TaP (P-6m2), (11-20) surface plane, 16.4 Å thick film by DFT (PBEsol) -> average nearest-neighbor distance 2.494 angstrom, separation of the film's two opposite outermost atomic planes 14.87 angstrom, minimum nearest-neighbour distance 2.444 angstrom